glassy InGaZnO4, O atom (of a hydroxyl; neighbours Ga at 1.95 Å (which has 4 O), In at 2.31 Å (5 O), In at 2.37 Å (5 O); H at 0.983 Å; 0.98 Å from the defect) at interstitial H (charge +1; as a hydroxyl; nearest metals Ga at 2.4 Å, Ga at 2.6 Å, In at 2.7 Å, In at 2.8 Å and In at 2.8 Å), 1 eV broadening, energy scale calibrated to ZnO's measured peak
functional: r2SCAN with a full core hole
remark: not checked against measurements; a learned potential made the glass
peak cross-section of the O K-edge absorption (1st of 2 peaks): 1.36 Mb
peak cross-section of the O K-edge absorption (2nd of 2 peaks): 0.38 Mb